Formula	Space group	Case	Theory	Shear modulus [GPa]	Young's modulus [GPa]	measured
hexagonal B1 Co4 Y1	P6/mmm	spin polarisation off	r²SCAN	79	208	-
Nb3Co3Sb4	I-43d	-	r2SCAN+rVV10	56	151	-
tetragonal P2 Ru2 Y1	I4/mmm	-	r²SCAN	107.3	266	-
monoclinic Al2 Cr1 Li3 O6	C2/m	-	r²SCAN	106.3	258	-
Sm4N2S3	C2/m	-	r2SCAN+rVV10	43	110	-
MgTi3C	Pm-3m	-	r²SCAN	106	254	-
monoclinic Se4 Te1 Tl2	C2/m	-	r2SCAN+rVV10	11.2	29.8	-
orthorhombic Al1 C4 Ti3	Immm	-	r²SCAN	169	409	-
La2GaGe2	P4/mbm	-	r²SCAN	32	81.6	-
cubic Be1 H3 Rb1	Pm3̄m	-	r²SCAN	45.5	105	-
L10 FePt	P4/mmm	-	r²SCAN	89	234	-
BaMgPt2Ag2	Cmmm	-	r²SCAN	31	81	-
monoclinic C16 Cl6 Pt1 Rb4	Cm	-	r2SCAN+rVV10	36	90	-
orthorhombic Gd1 S3 Sc1	Pnma	-	r2SCAN+rVV10	40	104	-
Na2ZnSe2	Ibam	-	r2SCAN+rVV10	13	35	-
tetragonal Au1 Cd4 Pd3	P4/mmm	-	r²SCAN	22	61	-
trigonal Y₂O₂S	-	-	r²SCAN	71	179	-
BaSr(CO3)2	Pmn21	-	r²SCAN	27	71	-
orthorhombic Cu1 Ga1 Ge1 Ni5	Pmm2	-	r²SCAN	57.4	157	-
Ti2SnGeO6	R3	-	r2SCAN+rVV10	29.2	72.7	-
β-brass (CuZn)	Pm-3m	-	r²SCAN	40	110	shear modulus 36.9 GPa (298 K, Hill average of single-crystal elastic constants, ultrasonic); CuZn (bcc): Young's modulus 98.067 GPa (polycrystal)
Er3V2B10	P6/mmm	-	PBE	206	464	-
ScRe2	P63/mmc	-	PBE	74	200	-
EuRh3B	Pm-3m	-	PBE	69	182	-